Simulation summary

DFT-r2SCAN gives TiV3Ge2C2 [#156] an electric field gradient Vzz at Ti of 1.79 ×10²¹ V/m², a Ti-site field-gradient asymmetry parameter of 0.00, a Ti quadrupolar coupling magnitude of 10.7 MHz and a highest Ti NQR frequency of 2.29 MHz.